compound & theory & remark & enthalpy change of the reaction at 298 K [kJ/mol] \\
\hline
gas-phase reaction SiF3(NEtMe) → SiHF3 + MeN=CHMe & r2SCAN-D4//PBE0-D3(BJ) & not checked against measurements & 149.5 \\